Simulation summary

Formula  Symmetry  Case  Method  Remark  Result
tetragonal barium titanate  -  sulfur incorporated on the oxygen sublattice (S_O), substitution at the 1b Wyckoff site, 2-fold coordinated by titanium, mean distance 2.05 Å, chemical potentials set to those of the pure elements  rev-vdW-DF2 with HSE06 band edges  the perfect host is probably unstable at 0 K; not checked against measurements  defect formation energy with E_F halfway between the VBM and CBM 4.22 eV; lowest-formation-energy charge state at midgap 0.00 e
ferroelectric lithium tantalate  -  sodium interstitial (Na_i), each chemical potential set to the energy per atom of the pure element  rev-vdW-DF2 with HSE06 band edges  a lower state may be missing; the guest may have taken a host atom's site; not checked against measurements  defect formation energy with E_F halfway between the VBM and CBM -1.18 eV; lowest-formation-energy charge state at midgap 1 e
ferroelectric orthorhombic hafnium oxide  -  selenium incorporated on the oxygen sublattice (Se_O), Wyckoff site 4a, neighbours Hf: 3, O: 1, mean distance 2.21 Å, each chemical potential equal to the energy per atom of the pure element  rev-vdW-DF2 with HSE06 band edges  not checked against measurements  defect formation energy with E_F halfway between the VBM and CBM 6.85 eV; lowest-formation-energy charge state at midgap 0.00 e
rutile titanium dioxide  -  palladium incorporated on the titanium sublattice (Pd_Ti), each chemical potential set to the energy per atom of the pure element  rev-vdW-DF2 with HSE06 band edges  not checked against measurements  defect formation energy with E_F halfway between the VBM and CBM 8.41 eV; lowest-formation-energy charge state at midgap 0.00 e
sphalerite zinc telluride  -  sodium interstitial (Na_i), each chemical potential set to the energy per atom of the pure element  HSE  a lower state may be missing; not checked against measurements  defect formation energy with E_F halfway between the VBM and CBM 0.09 eV; lowest-formation-energy charge state at midgap 1 e; formation energy in the +1 charge state with the Fermi level at the valence band maximum -1.07 eV
4H-silicon carbide  -  fluorine incorporated on the carbon sublattice (F_C), substitution at the 2b Wyckoff site, 4-fold coordinated by silicon, mean distance 1.88 Å, chemical potentials set to those of the pure elements  rev-vdW-DF2 with HSE06 band edges  not checked against measurements  defect formation energy with E_F halfway between the VBM and CBM 1.02 eV; lowest-formation-energy charge state at midgap 1 e
cristobalite-like germanium diselenide  I-42d, #122  carbon incorporated on the selenium sublattice (C_Se), each chemical potential set to the energy per atom of the pure element  HSE  not checked against measurements  defect formation energy with E_F halfway between the VBM and CBM 4.26 eV; lowest-formation-energy charge state at midgap -1 e; formation energy in the 0 charge state with the Fermi level at the valence band maximum 4.83 eV; formation energy in the -1 charge state with the Fermi level at the valence band maximum 5.50 eV; formation energy in the -2 charge state with the Fermi level at the valence band maximum 7.12 eV
cubic indium arsenide  F-43m, #216  nickel incorporated on the indium sublattice (Ni_In), each chemical potential set to the energy per atom of the pure element  rev-vdW-DF2 with HSE06 band edges  not checked against measurements  defect formation energy with E_F halfway between the VBM and CBM 1.39 eV; lowest-formation-energy charge state at midgap 0.00 e
α-germanium telluride  R3m, #160  copper interstitial (Cu_i), each chemical potential set to the energy per atom of the pure element  HSE  a lower state may be missing; not checked against measurements  defect formation energy with E_F halfway between the VBM and CBM 0.95 eV; lowest-formation-energy charge state at midgap 1 e; formation energy in the +1 charge state with the Fermi level at the valence band maximum 0.59 eV
zinc-blende CdS  F-43m  interstitial As, with the pure elements as reservoirs  r²SCAN with HSE06 band edges  a lower state may be missing; not checked against measurements  defect formation energy with E_F halfway between the VBM and CBM 2.57 eV; lowest-formation-energy charge state at midgap 1 e
yttrium aluminum nitride (YAl3N4)  Cm, #8  silicon incorporated on the aluminum sublattice (Si_Al), atomically ordered alloy, substitution at the 2a Wyckoff site, 4 neighbouring N atoms, average site–N distance 1.96 Å, atoms exchanged with the pure elements  HSE  not checked against measurements  defect formation energy with E_F halfway between the VBM and CBM 0.25 eV; lowest-formation-energy charge state at midgap 1 e; formation energy in the +1 charge state with the Fermi level at the valence band maximum -1.62 eV; formation energy in the -1 charge state with the Fermi level at the valence band maximum 5.60 eV
tellurobismuthite (bismuth telluride)  -  hydrogen interstitial (H_i), each chemical potential set to the energy per atom of the pure element  rev-vdW-DF2 with HSE06 band edges  a lower state may be missing; not checked against measurements  defect formation energy with E_F halfway between the VBM and CBM 0.90 eV; lowest-formation-energy charge state at midgap 1 e
HZO  P-1, #2  phosphorus incorporated on the hafnium sublattice (P_Hf), ordered alloy, chemical potentials referenced to the elemental phases  r²SCAN with HSE06 band edges  not checked against measurements  defect formation energy with E_F halfway between the VBM and CBM 6.63 eV; lowest-formation-energy charge state at midgap 1 e
1T-hafnium disulfide  -  aluminum interstitial (Al_i), each chemical potential set to the energy per atom of the pure element  rev-vdW-DF2 with HSE06 band edges  a lower state may be missing; not checked against measurements  defect formation energy with E_F halfway between the VBM and CBM -1.31 eV; lowest-formation-energy charge state at midgap 3 e
zinc-blende gallium arsenide  F-43m, #216  lithium incorporated on the gallium sublattice (Li_Ga), each chemical potential set to the energy per atom of the pure element  r²SCAN with HSE06 band edges  not checked against measurements  defect formation energy with E_F halfway between the VBM and CBM 0.75 eV; lowest-formation-energy charge state at midgap -2 e
wurtzite InN  P63mc  interstitial Mg, with the pure elements as reservoirs  rev-vdW-DF2 with HSE06 band edges  an unsure finite-size correction; a lower state may be missing; not checked against measurements  defect formation energy with E_F halfway between the VBM and CBM -1.08 eV; lowest-formation-energy charge state at midgap 2 e
monoclinic gallium oxide  -  nickel incorporated on the gallium sublattice (Ni_Ga), 4i site, CN = 6 (O), d_avg = 2.00 Å, each μ equal to that of the pure element  HSE  a hybrid suits this metal reservoir poorly; not checked against measurements  defect formation energy with E_F halfway between the VBM and CBM 2.40 eV; lowest-formation-energy charge state at midgap -1 e; formation energy in the +1 charge state with the Fermi level at the valence band maximum 1.68 eV; formation energy in the 0 charge state with the Fermi level at the valence band maximum 2.74 eV; formation energy in the -1 charge state with the Fermi level at the valence band maximum 4.51 eV
B-niobium pentoxide  C2/c, #15  arsenic interstitial (As_i), each chemical potential set to the energy per atom of the pure element  r²SCAN with HSE06 band edges  a lower state may be missing; an unsure finite-size correction; not checked against measurements  defect formation energy with E_F halfway between the VBM and CBM -1.76 eV; lowest-formation-energy charge state at midgap 5 e
cubic boron phosphide  -  antimony incorporated on the phosphorus sublattice (Sb_P), each chemical potential set to the energy per atom of the pure element  r²SCAN with HSE06 band edges  not checked against measurements  defect formation energy with E_F halfway between the VBM and CBM 2.69 eV; lowest-formation-energy charge state at midgap 0.00 e
rhombohedral yttrium oxyfluoride  -  zinc incorporated on the yttrium sublattice (Zn_Y), each chemical potential set to the energy per atom of the pure element  rev-vdW-DF2 with HSE06 band edges  not checked against measurements  defect formation energy with E_F halfway between the VBM and CBM 6.52 eV; lowest-formation-energy charge state at midgap -1 e
indium aluminum nitride (InAl7N8)  Cm, #8  cobalt incorporated on the indium sublattice (Co_In), ordered alloy, chemical potentials referenced to the elemental phases  r²SCAN with HSE06 band edges  not checked against measurements  defect formation energy with E_F halfway between the VBM and CBM 0.87 eV; lowest-formation-energy charge state at midgap 0.00 e
sinoite (disilicon dinitride oxide)  -  tungsten incorporated on the silicon sublattice (W_Si), each chemical potential set to the energy per atom of the pure element  rev-vdW-DF2 with HSE06 band edges  not checked against measurements  defect formation energy with E_F halfway between the VBM and CBM 5.32 eV; lowest-formation-energy charge state at midgap 0.00 e
carbon  Fd-3m, #227  substitutional antimony impurity (Sb_C), each chemical potential set to the energy per atom of the pure element  HSE  not converged with the cell's size; not checked against measurements  defect formation energy with E_F halfway between the VBM and CBM 14.58 eV; lowest-formation-energy charge state at midgap 1 e; formation energy in the +1 charge state with the Fermi level at the valence band maximum 11.93 eV; formation energy in the 0 charge state with the Fermi level at the valence band maximum 16.82 eV
molybdenite (molybdenum disulfide)  P63/mmc, #194  arsenic incorporated on the sulfur sublattice (As_S), each chemical potential set to the energy per atom of the pure element  rev-vdW-DF2 with HSE06 band edges  not checked against measurements  defect formation energy with E_F halfway between the VBM and CBM 1.27 eV; lowest-formation-energy charge state at midgap -1 e
indium aluminum arsenide (In3AlAs4)  P-43m, #215  tantalum interstitial (Ta_i), ordered alloy, chemical potentials referenced to the elemental phases  rev-vdW-DF2 with HSE06 band edges  a lower state may be missing; not checked against measurements  defect formation energy with E_F halfway between the VBM and CBM 3.55 eV; lowest-formation-energy charge state at midgap 3 e
cubic gallium phosphide  -  ruthenium interstitial (Ru_i), each chemical potential set to the energy per atom of the pure element  HSE  a lower state may be missing; a hybrid suits this metal reservoir poorly; not checked against measurements  defect formation energy with E_F halfway between the VBM and CBM 2.68 eV; lowest-formation-energy charge state at midgap 0.00 e; formation energy in the +2 charge state with the Fermi level at the valence band maximum 1.26 eV; formation energy in the +1 charge state with the Fermi level at the valence band maximum 1.73 eV; formation energy in the 0 charge state with the Fermi level at the valence band maximum 2.68 eV; formation energy in the -2 charge state with the Fermi level at the valence band maximum 6.59 eV
zinc-blende indium phosphide  -  boron interstitial (B_i), each chemical potential set to the energy per atom of the pure element  HSE  a lower state may be missing; not checked against measurements  defect formation energy with E_F halfway between the VBM and CBM 3.44 eV; lowest-formation-energy charge state at midgap 1 e; formation energy in the +3 charge state with the Fermi level at the valence band maximum 1.99 eV; formation energy in the +1 charge state with the Fermi level at the valence band maximum 2.73 eV; formation energy in the 0 charge state with the Fermi level at the valence band maximum 4.11 eV
rhombohedral lanthanum aluminate  -  carbon incorporated on the aluminum sublattice (C_Al), each chemical potential set to the energy per atom of the pure element  HSE  not checked against measurements  defect formation energy with E_F halfway between the VBM and CBM 8.06 eV; lowest-formation-energy charge state at midgap 1 e; formation energy in the +1 charge state with the Fermi level at the valence band maximum 5.35 eV; formation energy in the 0 charge state with the Fermi level at the valence band maximum 9.58 eV; formation energy in the -1 charge state with the Fermi level at the valence band maximum 13.92 eV
zinc-blende InSb  F-43m  Fe on In's site, with the pure elements as reservoirs  rev-vdW-DF2 with HSE06 band edges  an unsure finite-size correction; not checked against measurements  defect formation energy with E_F halfway between the VBM and CBM 1.63 eV; lowest-formation-energy charge state at midgap 0.00 e
α-quartz silica  P3221, #154  erbium incorporated on the silicon sublattice (Er_Si), each chemical potential set to the energy per atom of the pure element  r²SCAN with HSE06 band edges  not converged with the cell's size; the guest's 4f shell is frozen; not checked against measurements  defect formation energy with E_F halfway between the VBM and CBM 1.03 eV; lowest-formation-energy charge state at midgap -1 e
C-type yttrium oxide  -  bismuth incorporated on the yttrium sublattice (Bi_Y), site 8a, first shell 6 × O at 2.28 Å on average, μ_i = μ_i(elemental)  r²SCAN with HSE06 band edges  not checked against measurements  defect formation energy with E_F halfway between the VBM and CBM 6.77 eV; lowest-formation-energy charge state at midgap 0.00 e
diamond-cubic germanium  -  silver interstitial (Ag_i), each chemical potential set to the energy per atom of the pure element  HSE  an unsure finite-size correction; a lower state may be missing; not checked against measurements  defect formation energy with E_F halfway between the VBM and CBM 2.31 eV; lowest-formation-energy charge state at midgap 1 e; formation energy in the +1 charge state with the Fermi level at the valence band maximum 1.94 eV